Computed values

rutile OsO2 by vdW-DF3-opt2 => spin moment of osmium 0.00 Bohr magnetons
hexagonal Laves phase LaOs2 by r2SCAN+D3 => spin moment of osmium 0.00 Bohr magnetons
C14 YOs2 by r2SCAN0 => spin moment of osmium 0.27 Bohr magnetons